With PBEsol, we obtain for In2Fe2CSe [P4mm] (+1.6% biaxial strain in the (001) plane) a computed band gap of 0.0 eV.